DFT-LDA gives PtTa5 [C2/m, monoclinic] a density of states within about 0.2 eV of the Fermi level of 0.680 states/eV per atom. PET-MAD-S 1.6 (machine-learned potential) gives InGa2AlSb2As2 [Amm2] a formation energy of -0.3 eV per atom. GGA-PBEsol gives AuH5Na2 [I4mm, tetragonal] a bulk modulus of 21 GPa. GGA-PBEsol gives BInSb2 [P-4m2, tetragonal] (remark: without LO-TO splitting) a highest zone-center phonon of 493 cm⁻¹.